* V2Se5 in P21/m: rVV10 E_f -0.35 eV atom⁻¹
* tetragonal TiVPd8 in #83: r²SCAN (remark: doubtful: two programs disagree under PBEsol) maximum local spin moment 2.014 Bohr magnetons
* trigonal La3In2Ga in #164: HSE06 calculated bandgap 0.00 eV
* tetragonal Ta2Nb4Mo3W3 in #139: PET-OMAD-S (machine-learned potential) E_f -0.08 eV atom⁻¹